Computed values

We ran a dielectric-dependent hybrid + SOC on the K0.5Ag0.5Ta0.75Nb0.25O3/PbZrO3 heterojunction, coherently strained to (001)-oriented NdScO3 and found that its Ev(K0.5Ag0.5Ta0.75Nb0.25O3) - Ev(PbZrO3) is -0.645 eV, its computed bandgap of K0.5Ag0.5Ta0.75Nb0.25O3 is 3.21 eV and its computed bandgap of PbZrO3 is 3.32 eV.